Simulation summary

## imidazole adsorbed on 4H-SiC(0001), with one OH on each top Si atom, coverage 1.02 per nm², intact
r²SCAN+rVV10 results
remark: an idealized termination
total Bader charge summed over the adsorbate atoms, net of nuclear charge: 0.06 e
adsorbate-induced shift of the vacuum level: -0.73 eV

## low-cristobalite SiO2(101) (single-silanol coverage: 4.9 nm⁻²), band of the antisymmetric N-C stretch of CH3 bonded to N (mixed with the rock of CH3 bonded to N; the higher in wavenumber of 2 such; one mode per cell) at the reacting site before the step O-Hf(C5H5)(NMe2)2* → O-HfH(C5H5)(NMe2)* + MeN=CH2 (earlier: HfCp(NMe2)3 binds at O-H and loses NMe2 as HNMe2), 1.6 nm² cell
r²SCAN+rVV10 results
remark: not checked against measurements
IR intensity per cell with the field normal to the surface: 14 km/mol

## transition state 2 for aqueous-phase rupture of the Si–Ge bond by H₂O in a Si(GeH3)2F-GeH3 cluster representing SiGe, 3 further explicit waters, in pure water, associative path; at this point: Si-Ge breaks
ωB97M-V/SMD//B3LYP-D4 results
Wiberg bond index (WBI) for the Si-Ge bond to the departing group: 0.10
intrinsic atomic orbital (IAO) charge on the Si center: 1.15 e
net atomic charge of the leaving Ge from IAO population analysis: -0.37 e

## polar orthorhombic (Pca21) ZrO2 with Ga on 6.25% of the cation sites, Sc on 6.25% of the cation sites and compensating vacancies on 3.12% of the O sites, stress-free, one quasi-random Zr28Ga2Sc2O62 cell
PBEsol results
remark: the polar phase is strongly distorted; linear only in small fields
mean static dielectric constant at fixed strain: 32.7
κ along the long axis a (static, fixed strain): 22.2
static dielectric constant along b at fixed strain: 30.1
εc at fixed strain (static, polar axis): 45.9

## GaInZnO4 in R3m, rhombohedral, Cr_In, ordered model, neutral, 3 unpaired electrons, 1e20 defects/cm³, averaged over directions
r²SCAN + T-matrix and Boltzmann transport results
remark: this method missed its lab check; leaves out scattering by the defect's spin or reorientation; the real, disordered material conducts heat much less well
lattice thermal conductivity at 300 K with defect scattering from the mass difference only: 23.7 W m⁻¹ K⁻¹
phonon thermal conductivity at 300 K with defect-induced force-constant changes but no mass difference: 24.1 W m⁻¹ K⁻¹

## baddeleyite-type HfO2, Y_Hf, charge 0, spin 1/2, about C1 symmetry
HSE06 results
remark: a lower, rearranged state exists
integrated spin density summed over all Hf sites: -0.03 electrons
integrated spin density summed over all O sites: 1.04 electrons
integrated spin density summed over all Y sites: -0.01 electrons

## gaseous Co(O)H, name: hydridooxocobalt
B2GP-PLYP-D3(BJ)//ωB97X-D3(BJ) results
remark: not checked against measurements; an electronic state is unsure
vertical ionisation energy (VIE): 11.53 eV

## V_OH defect (one H inside an O vacancy) in a-In-Ga-Zn-O with In:Ga:Zn = 10:1:1, charge +1, with H bonded to In at 1.90 Å, In at 2.25 Å, and 2.71 Å from the nearest O
r2SCAN results
remark: a learned potential made the glass; this method's wavenumbers just missed their lab check
highest harmonic wavenumber of H: 1221 cm⁻¹
net atomic charge of H from Bader analysis: -0.47 e

## gaseous GeMe(NH2)⁻, doublet, anion of: amido(methyl)germanium
ωB97X-D3(BJ) results
remark: more diffuse functions might bind the anion more; the ion is at best metastable
internuclear separation R(Ge–C): 2.044 angstrom
internuclear separation R(Ge–N): 1.954 angstrom
θ(C–Ge–N): 93 °

## isolated Ca atom on a suspended pristine 1T-TiS2 monolayer
r²SCAN+rVV10 results
remark: this method missed its lab check
E_sheet + E_free atom − E_sheet+atom at the most stable site: 5.01 eV
transition-state energy for penetration relative to the free atom: -0.50 eV
relative energy of the deepest site (zero: Ca atom in its bulk): -2.78 eV
formation energy of the pass-through transition state, referenced to bulk Ca: 1.74 eV

## bare Cu(111) slab, one impact of a neutral 5 eV H atom, incident along the normal, on a line that passes 0.71 Å from Cu at the top and 1.90 Å from Cu at the top, slab at 0 K, at the moment of the greatest force on the projectile
RPBE on r²SCAN geometries results
remark: not checked against measurements; one trajectory, not a mean; leaves out the loss to the electrons, which may be larger
potential energy relative to the slab at rest and the projectile at infinity: 2.01 eV

## amorphous gallium-zinc oxide (1:5 Ga:Zn), O atom (bonded to 4 Zn; 2.07 Å from the defect) at an O vacancy holding two H (charge +2; as one H on metal and a hydroxyl; the missing O was bonded to 4 Zn; nearest metals Zn at 2.1 Å, Zn at 2.2 Å, Zn at 2.3 Å, Zn at 2.8 Å and Zn at 3.7 Å)
r2SCAN results
remark: such values missed their lab check; a learned potential made the glass
electric quadrupole coupling constant C_Q of the O-17 nucleus: -3.48 MHz
quadrupolar asymmetry: 0.45

## CoSi2 in Fm-3m, cubic, Li_Co
PBEsol on r²SCAN geometries results
remark: not checked against measurements
dissolution energy of Li with elemental bulk Li and Co as reference states: 2.49 eV

## reactant complex of the gas-phase oxidative addition CuCp + Si2H6 → Cu(SiH3)2Cp, singlet
ωB97M-V//ωB97X-D3(BJ) results
remark: not checked against measurements
enthalpy relative to the separated reactants at 298 K: -107.1 kJ mol⁻¹

## β-Si3N4(0001) with 6.0 NH2 and 6.0 NH per nm², band of the antisymmetric N-H stretch of weakly hydrogen-bonded NH2 bonded to Si (7 modes per cell) at the reacting site before the step N-H* + MoCl5 → N-MoCl4* + HCl, 1.5 nm² cell
PBEsol results
remark: not checked against measurements
IR intensity per cell with the field normal to the surface: 53 km/mol

## (3 1 0)-plane anti-phase boundary produced by a 1/2[1 -1 1] translation in IrAl (structure type CsCl)
r2SCAN results
excess volume per unit interface area: 0.27 angstrom
shortest Al–Al interatomic distance: 2.77 angstrom
shortest aluminum-iridium distance: 2.47 angstrom
shortest Ir–Ir interatomic distance: 2.78 angstrom

## the gas-phase reaction Zn(tfac)2 → Zn(tfac) + tfac, tfac: trifluoroacetylacetonato
PBE0-D3(BJ) results
Zn-L bond length in the reactant (L = leaving ligand, bound through O): 1.939 angstrom
sum of Wiberg-Mayer bond orders to the leaving ligand: 0.42
q_Bader(LG), reactant (LG = leaving group): -0.70 e
electronic dissociation energy with fragments kept at their geometries in the reactant: 477 kJ mol⁻¹

## near-interface Al_Ga with added F in a-SiO2/a-InGaZnO4 (model 2), 6.4 Å into the amorphous InGaZnO4 from interface 1
TASK results
remark: one site in one model; a metastable level in HSE06; the glass itself may hold the carrier; the passivant doesn't stay bonded at the defect; includes a wider rearrangement of the stack; its depth differs with its charge; the same calculation in HSE06 missed its lab check
defect level (+1/0) above EV of a-InGaZnO4: 0.49 eV

## Si0.5Ge0.5(100)-(2×1), with one H on each dimer atom, band of the bend of GeH bonded to Ge and two Si (2 modes per cell) at the reacting site after the step Si-H* + HfCl4 → Si-HfCl3* + HCl, 1.2 nm² cell
r²SCAN+rVV10 results
remark: one random arrangement of the alloy; the product may have lower forms
intensity-weighted ⟨ν̃_harm⟩: 564 cm⁻¹
harmonic wavenumber with deuterium substituted for hydrogen: 402 cm⁻¹

## an isolated pair of neutral Sc and La atoms, lowest electronic state found, relative to the separate atoms
scalar-relativistic Hartree-Fock results
remark: not checked against measurements
two-body interaction energy at 0.3 Å separation: 7575.3 eV
two-body interaction energy at 0.35 Å separation: 5123.1 eV
two-body interaction energy at 0.4 Å separation: 3616.8 eV
two-body interaction energy at 0.45 Å separation: 2639.7 eV
two-body interaction energy at 0.5 Å separation: 1936.5 eV
two-body interaction energy at 0.6 Å separation: 1066.8 eV

## HfO2 (polar orthorhombic Pca2₁) doped with Pb on 3.12% of the cation sublattice and charge-balanced by vacancies on 1.56% of O sites, stress-free, one quasi-random Hf31PbO63 cell, lowest unconstrained path found for polarization reversal in 32 formula units
r²SCAN+rVV10 results
remark: not checked against measurements
polarization switching barrier: 57.5 meV per formula unit

## clean NiAl(110) surface after uptake of 26.0 O atoms/nm², removal of one surface atom as NiO(g), 0.92 nm² cell
r²SCAN+rVV10 results
remark: not checked against measurements; a rebuilt layer, which a real surface needn't reach; an upper bound
ΔE_removal at the most favorable site found, with any ligands drawn from the surface: 8.08 eV

## fluorinated β-Ga2O3(010), with 2.9 terminal F and 8.7 bridging F per nm², etch step HF(g) → F (on 1 Ga) + H (on 1 O) (HF splitting its H-F bond, starting over Ga and O), 1.37 nm² cell
HSE06-D3(BJ)//r²SCAN+rVV10 results
remark: not checked against measurements; the surface is metastable, as it has a lower form
adsorption energy E_ads before reaction (negative = exothermic): -1.18 eV
product energy minus the sum of the isolated reactant energies: -0.38 eV
energy of the same dissociation (from the separated reactants to its lowest product found, which may be bonded otherwise than in the equation): -0.79 eV

## an SnS-type monolayer of SnTe, at +4% strain along the zigzag axis with the other axis held, relaxed from a polar start
PBEsol with spin-orbit coupling results
remark: not checked against measurements; it has no polar well
VBM energy at 0.80 of the way from Γ to Y, with the vacuum level above the slab set to zero: -4.070 eV
conduction band minimum relative to the vacuum above (at 0.80 of the way from Γ to X): -3.768 eV

## HfO2 in the polar orthorhombic phase (space group Pca2_1, No. 29) with uncompensated V_O on 1.56% of O sites, stress-free, Hf32O63 cell, single domain, axis 1 the long one and 3 along the polarization as counted from fluorite
r2SCAN results
remark: not checked against measurements
piezoelectric tensor component d33: -2.0 pm/V
piezoelectric tensor component d31: -3.2 pm/V
piezoelectric tensor component d32: -1.7 pm/V
piezoelectric tensor component d15: -2.9 pm/V
piezoelectric tensor component d24: 6.5 pm/V
effective thin-film piezoelectric constant d33,f, clamped in plane, along c: -3.48 pm/V

## Pd2SrP2 in I4/mmm, tetragonal, r2SCAN structure
PBEsol results
average Fermi velocity: 6.57 ×10⁵ m/s

## unsupported (001) nanosheet comprising 6 cationic layers of orthorhombic Pca21-ZrO2, polar axis c, with 1 × (O replaced by 2 F) on each face per 27 Å² cell, faces named by its polarization as cut
LDA on r²SCAN+rVV10 geometries results
remark: not checked against measurements; the film left that phase as it relaxed, and what it became depends on the search
slab excess energy over the bulk crystal and isolated HF and H2O at 0 K, divided by the combined area of both faces: -0.101 J m⁻²
energy with respect to the bulk monoclinic (P21/c) phase and isolated HF and H2O molecules at 0 K: 12.1 meV per cation
vacuum level step across the film (positive-polarization side minus negative-polarization side): 0.00 eV

## reaction RhCp(CO)* → Rh(Cp)* + CO* on Rh(111)
RPBE//rev-vdW-DF2 results
remark: this method puts whole depositions too far uphill
energy of reaction with all species adsorbed separately: -0.66 eV

## solid Si12H12O18 (SMILES O1[SiH]2O[SiH]3O[SiH]4O[SiH]1O[SiH]1O[SiH](O2)O[SiH]2O[SiH]5O[SiH](O[SiH](O2)O3)O[SiH](O[SiH](O5)O1)O4), molecular crystal, space group Pbca, 8 formula units per primitive cell
PBE0-D4//rev-vdW-DF2 results
remark: the same calculation in rev-vdW-DF2 missed its lab check on differences between like compounds
magnitude of the static lattice energy (vibrations neglected): 171.4 kJ mol⁻¹
heat of sublimation at 298 K (approximated as static energy − 2RT): 166.5 kJ mol⁻¹
D4 term of the sublimation energy excluding zero-point and thermal effects: 200.7 kJ mol⁻¹

## Ti(N(CH3)2)4 adsorbed on Si-terminated C54-TiSi2(111) precovered with 17.6 Ti per nm², 1.82 nm² cell
r²SCAN+rVV10//rev-vdW-DF2 results
remark: the same calculation in rev-vdW-DF2 missed its lab check on clean surfaces; the program warned about an electronic state
surface binding energy of the adsorbate, Eb (negative if bound): -3.59 eV

## zinc blende AlN with In on 33.3% of the cation sites, stress-free, one quasi-random Al32In16N48 cell
r²SCAN+rVV10 results
average QTAIM atomic charge of Al: 2.49 e
average QTAIM atomic charge of In: 1.52 e
average QTAIM atomic charge of N: -2.17 e

## gas-phase DI process e⁻ + CF3CO → 2e⁻ + CF3⁺ + CO, parent molecule: trifluoroacetyl radical
r²SCAN-D4//ωB97X-D3(BJ) results
remark: not checked against measurements
thermochemical threshold at 0 K: 9.56 eV